{"formula": "Bi2Te3-type indium(III) telluride", "sg": "R-3m", "case": "under uniaxial strain of +1.5% in the [11-20] direction", "xc": "HSE06+D3(BJ)", "calculated band-gap energy [eV]": 0.00, "experimental value": "unstrained In2Te3 (sphalerite, high-temperature, F-43m): band gap = 1.0 eV (298 K, approximate)"}
{"formula": "C8H8OS2", "sg": "P-1", "xc": "DSH", "calculated band-gap energy [eV]": 4.10}
{"formula": "La2CdSi2 (lanthanum cadmium silicide)", "sg": "C2/m", "xc": "r2SCAN meta-GGA", "calculated band-gap energy [eV]": 0.00}
{"formula": "lead sulfide (PbS)", "sg": "Cmcm", "case": "at p = 4 GPa", "xc": "HSE06 hybrid DFT", "calculated band-gap energy [eV]": 1.43, "experimental value": "PbS (phase not stated) at ambient pressure: band gap = 0.41 eV (bulk crystal)"}
{"formula": "Sr5PbSe6 (strontium lead selenide)", "sg": "P-31m", "xc": "HSE06 hybrid DFT", "calculated band-gap energy [eV]": 3.08}
{"formula": "intermetallic NbCo2", "sg": "P6_3/mmc", "case": "(0001) biaxial strain, ε = +1.6%", "xc": "HSE06 hybrid DFT", "calculated band-gap energy [eV]": 0.00, "experimental value": "unstrained NbCo2 (MgCu2 type, Fd-3m): band gap = 0 eV (a metal, no gap)"}
{"formula": "La2PbI2 (lanthanum lead iodide)", "sg": "R-3m", "case": "(001) biaxial strain, ε = +0.5%", "xc": "PBEsol+D3(BJ)", "calculated band-gap energy [eV]": 0.27}
{"formula": "NaCP", "sg": "Cm", "case": "at p = 0.5 GPa", "xc": "HISS", "calculated band-gap energy [eV]": 3.27}